Calculated properties

Within r2SCAN+rVV10 shifted to the HSE06 gap, SmAsTe (Pnma) is found to have a refractive index at 589 nm for light polarized along a of 4.46, a refractive index nb at 589 nm of 4.67 and a c-axis refractive index at 589 nm of 3.60.